Calculated properties

compound; case; theory; remark; Δz between the facing atomic planes of layers 1 and 2 (bottom layer = 1) [Å]; Δz between the facing atomic planes of layers 2 and 3 (bottom layer = 1) [Å]; Δz between the facing atomic planes of layers 3 and 4 (bottom layer = 1) [Å]; Δz between the facing atomic planes of layers 4 and 5 (bottom layer = 1) [Å]; Δz between the facing atomic planes of layers 5 and 6 (bottom layer = 1) [Å]
a 6-layer stack of WSe2 in AbA CaC AbA CaC AbA BcB stacking; sites lettered from the bottom, anions in capitals; optB86b-vdW; "not checked against measurements; sensitive to the choice of valence shells"; 3.196; 3.195; 3.195; 3.195; 3.195